Crystal	System	Theory	dTS(O–H) of the bond cleaved in the reaction [angstrom]	TS imaginary frequency (lower bound) [cm-1]	Zero-point correction to the activation energy measured from the separated reactants [eV]
bare Cu(111)	reaction Si(OH)(OtBu)3 → C12H27O4Si* + H* (by O-H scission; Si(OH)(OtBu)3 = tris(tert-butoxy)(hydroxy)silane), 1.48 nm² cell	r2SCAN+rVV10	1.36	1426	-0.25